Simulation summary

r2SCAN meta-GGA predicts that tetragonal SrLa2MgRh (P4/mmm) has an E_f of -0.33 eV/atom.
r2SCAN meta-GGA gives rhombohedral Ba2Pd6ZnP (R-3m) an E_f of -0.68 eV/atom.
r2SCAN meta-GGA gives trigonal LaYZn2In2 (P-3m1) an E_f of -0.57 eV/atom.
r2SCAN meta-GGA predicts that tetragonal YAlGe (I4/mmm) has an E_f of -0.69 eV/atom.
r2SCAN meta-GGA gives CaMgZn (Pbcm) an E_f of -0.20 eV/atom.
r2SCAN meta-GGA gives orthorhombic Ni5ZnAl6 (Cmmm) an E_f of -0.55 eV/atom.
r2SCAN meta-GGA gives orthorhombic Rh5Ir (Amm2) an E_f of 0.04 eV/atom.
r2SCAN meta-GGA predicts that monoclinic Pd6Ag3Ge (P21/m) has an E_f of -0.20 eV/atom.
r2SCAN meta-GGA gives tetragonal ZrCrPt14 (P4/mmm) an E_f of -0.36 eV/atom.
r2SCAN meta-GGA gives orthorhombic TmPdAs (Pnma) an E_f of -1.31 eV/atom.
r2SCAN meta-GGA gives Sr2Cu4AlSi (P-3m1) an E_f of -0.28 eV/atom.
r2SCAN+rVV10 gives Ca4AsSe2Cl (I4/mmm) an E_f of -2.16 eV/atom.
r2SCAN meta-GGA gives monoclinic Y8C4Bi (C2/m) an E_f of -0.47 eV/atom.
r2SCAN meta-GGA gives tetragonal MoRh3Ga2 (P4/mmm) an E_f of -0.53 eV/atom.
r2SCAN meta-GGA gives CoNi (Cm) an E_f of 0.00 eV/atom.
r2SCAN meta-GGA predicts that tetragonal Tb2MgPd2 (P4/mbm) has an E_f of -0.80 eV/atom.
r2SCAN+rVV10 gives CaAuBi (P63mc) an E_f of -0.76 eV/atom.
r2SCAN meta-GGA gives tetragonal ScHfAu (P4mm) an E_f of -0.51 eV/atom.
r2SCAN meta-GGA gives Y2Cu4Zn5 (Immm) an E_f of -0.25 eV/atom.
r2SCAN+rVV10 gives monoclinic KYMgS3 (P21/m) an E_f of -1.93 eV/atom.
r2SCAN+U+rVV10 gives trigonal TlRhVCl6 (P312) an E_f of -1.15 eV/atom.
r2SCAN meta-GGA gives orthorhombic Mg3Au2In (Pmc21) an E_f of -0.46 eV/atom.
r2SCAN+rVV10 predicts that tetragonal C2HK5N4 (P4/ncc) has an E_f of -0.58 eV/atom.
r2SCAN+rVV10 predicts that monoclinic ThI2Br2 (C2/m) has an E_f of -1.65 eV/atom.